{"compound": "TaNb2Mo5", "space_group": "I4/mmm", "method": "r2SCAN", "a-axis lattice constant [Å]": 4.527, "lattice constant c [Å]": 12.81}
{"compound": "CoNi2Cu", "space_group": "#166", "method": "PBEsol", "bulk modulus B_0 [GPa]": 215}
{"compound": "YMnFeGe2", "space_group": "#119", "method": "r2SCAN", "net magnetic moment μ [μ_B/atom]": 1.19}
{"compound": "TaSi2", "space_group": "#153", "system": "Ir atom occupying a Si lattice site (Ir_Si), 1 out of 18", "method": "r2SCAN+SOC", "remark": "doubtful: it includes the strain energy of another functional's geometry", "substitution energy [eV]": 1.01}
{"compound": "Sr3Ta2O8", "space_group": "#166", "method": "evGW0@r2SCAN", "median optical excitation energy [eV]": 10.77}
{"compound": "CaGeP2O8", "space_group": "C2/c", "system": "neutral P interstitial, 48-atom cell", "method": "HSE06", "calculated E_gap (HOMO-LUMO) [eV]": 1.933, "M_tot per cell [Bohr magnetons]": 1, "maximum local spin moment [Bohr magnetons]": 0.255}
{"compound": "GdAlO3", "space_group": "#74", "system": "neutral Al vacancy (V_Al), 40-atom supercell, referenced to the pure elements", "method": "MACE-MPA-0 (machine-learned potential)", "defect formation energy [eV]": 10.97}
{"compound": "HfSnS3Te", "space_group": "#156", "system": "Cl atom occupying a S lattice site (Cl_S) (site 1 of 3), 1 out of 12", "method": "r2SCAN+rVV10", "N(E) within ~0.4 eV of E_F [states/eV per atom]": 0.385}
{"compound": "La4GeBiTe2", "space_group": "#10", "system": "Sr atom occupying a La lattice site (Sr_La) (next to 1 Bi, 2 Ge and 3 Te), 1 out of 16", "method": "r2SCAN", "N(E) within ~0.4 eV of E_F [states/eV per atom]": 0.298}
{"compound": "Hf3Zr2CN4", "space_group": "#107", "system": "Si atom occupying a C lattice site (Si_C), 1 out of 5", "method": "r2SCAN", "substitution energy [eV]": 4.22}
{"compound": "Pb3SnTe4", "space_group": "R-3m", "system": "Se substituting for Te (next to 3 Pb and 3 Sn), 1 in 16", "method": "PET-OMat-S (machine-learned potential)", "substitution energy [eV]": -0.23}
{"compound": "Au2Sb", "space_group": "P63/mmc", "system": "(0001) surface, 4.3 Å film", "method": "r2SCAN+SOC", "electron work function [eV]": 4.77}